Calculated properties

r²SCAN gives a neutral C interstitial in HfZrZn2 in P4/mmm (32-atom cell) a calculated gap between filled and empty levels of 0.000 eV.
HSE06 predicts that a neutral Cl-site vacancy in VKCl6 in F-43m (supercell of 32 atoms) has a calculated gap between filled and empty levels of 1.221 eV, a net spin moment of the cell of 1 μB and a largest spin moment on one atom of 0.959 μB.
N12 predicts that Ge replacing As (next to 3 Ga and 1 In) in Ga4In3As2Sb5 in P1 (1 out of 4) has a calculated gap between filled and empty levels of 0.000 eV.
HSE06 gives neutral antisite Te on the W sublattice (site 3 of 4) in ordered WS0.25Te1.75 in Cm (supercell of 24 atoms) a calculated gap between filled and empty levels of 0.000 eV.
rVV10 gives a neutral native Zr interstitial in Zr2Hf2S3Se5 in P1 (supercell of 48 atoms) a calculated gap between filled and empty levels of 0.000 eV.
PBEsol gives a neutral S-on-Te antisite (site 1 of 4) in Pb5SnS2Te4 in Pm (24-atom cell) a calculated gap between filled and empty levels of 0.177 eV.
r²SCAN+rVV10 gives Ni replacing Si in B20 CoSi in P2_13 (1 out of 16) (remark: doubtful: the moment doesn't fit the electron count, so bands are partly filled on this k-mesh) a calculated gap between filled and empty levels of 0.000 eV.
DD-RSH-CAM predicts that As replacing Se (site 1 of 3) in Rb2Sb2SSe3 in P1 (1 out of 12) has a calculated gap between filled and empty levels of 1.416 eV, a net spin moment of the cell of 1 μB and a largest spin moment on one atom of 0.330 μB.
r²SCAN+D3(BJ)-ATM predicts that a neutral In-site vacancy (site 6 of 6) in In6N3PAs2 in Cm (supercell of 36 atoms) has a calculated gap between filled and empty levels of 0.000 eV.
HSE06 gives Ti substituting for Y in 2H-YCuO2 in P63/mmc (1 in 8) a calculated gap between filled and empty levels of 2.674 eV, a net spin moment of the cell of 1 μB and a largest spin moment on one atom of 0.883 μB.
vdW-DF-C09 gives Fe replacing Cd in rock salt CdS in Fm-3m (1 out of 27) (remark: doubtful: the moment doesn't fit the electron count, so bands are partly filled on this k-mesh) a calculated gap between filled and empty levels of 0.000 eV.
HSE06 predicts that Bi replacing S in SnZnCu2S4 in I-42m (1 out of 16) has a calculated gap between filled and empty levels of 0.000 eV.
PBEsol predicts that InGa2As3 in Pmm2 has a calculated gap between filled and empty levels of 0.000 eV.
r²SCAN predicts that a neutral Ba-site vacancy (site 2 of 2) in Fe2HfBa3O9 in P-3m1 (supercell of 30 atoms) has a calculated gap between filled and empty levels of 0.165 eV and a calculated widest gap near the Fermi level of 0.221 eV.
r²SCAN gives Te replacing Sb (site 1 of 2) in Ga4PAs2Sb in P3m1 (1 out of 6) a calculated gap between filled and empty levels of 0.000 eV.
HSE06 predicts that a neutral Sn vacancy (site 3 of 5) in Sn5Ge5Si6 in P1 (32-atom cell) has a calculated gap between filled and empty levels of 0.000 eV.
HSE06 gives Bi replacing Te (site 2 of 4) in Cu6BaSeTe6 in P2 (x_Bi = 8.33%) a calculated gap between filled and empty levels of 0.000 eV.
PBEsol gives As replacing S in ordered Mg0.5Hg0.5S in I-42d (1 out of 16) a calculated gap between filled and empty levels of 0.000 eV.
r²SCAN predicts that Se replacing Cl in a sheet of ZrBrCl (x_Se = 25%) has a calculated gap between filled and empty levels of 0.389 eV.
HSE06 predicts that a neutral As vacancy (site 2 of 6) in GaAlAs2 in P3m1 (36-atom cell) has a calculated gap between filled and empty levels of 0.000 eV.
HSE06+D3(BJ) gives P replacing S (next to 2 In and 1 Sc) in InScS3 in Cc (1 out of 18) a calculated gap between filled and empty levels of 1.160 eV, a net spin moment of the cell of 1 μB and a largest spin moment on one atom of 0.464 μB.
DD-RSH-CAM gives Pb replacing Ag (3-fold site) in VAg2AsO6 in P-1 (1 out of 8) a calculated gap between filled and empty levels of 2.770 eV, a net spin moment of the cell of 1 μB and a largest spin moment on one atom of 0.792 μB.
r²SCAN predicts that In replacing Pb (site 2 of 3) in SnCdPb3Te5 in Cm (1 out of 9) has a calculated gap between filled and empty levels of 0.000 eV.
r²SCAN predicts that a neutral O-site vacancy in Cu2Sc6O in P2_1/c (supercell of 36 atoms) has a calculated gap between filled and empty levels of 0.000 eV.
WC predicts that Zn replacing Cu in Cu2CaO4 in Pmna (1 out of 8) has a calculated gap between filled and empty levels of 0.228 eV.
AM05 predicts that a neutral Sn-site vacancy in Sn2Pb2SSe3 in R-3m (supercell of 32 atoms) has a calculated gap between filled and empty levels of 0.000 eV.
DD-r²SCANH gives Cd replacing Ga in GeGa2O4 in Ama2 (1 out of 12) a calculated gap between filled and empty levels of 3.368 eV, a net spin moment of the cell of 1 μB and a largest spin moment on one atom of 0.192 μB.
LDA predicts that a neutral Ga-site vacancy (site 2 of 3) in Ga3InAsSb3 in Pmm2 (supercell of 32 atoms) has a calculated gap between filled and empty levels of 0.000 eV.
PBEsol predicts that Sb replacing N (site 5 of 5) in ordered In0.8Ga0.2N in R3m (1 out of 15) has a calculated gap between filled and empty levels of 0.000 eV.
WC gives In2AlAs2Sb in Cm a calculated gap between filled and empty levels of 0.050 eV.
TASK gives Na replacing Sn in SnS2 in I4_1/amd (1 out of 8) a calculated gap between filled and empty levels of 0.016 eV.
SG4 predicts that Hg3CdSTe3 in Amm2 has a calculated gap between filled and empty levels of 0.000 eV.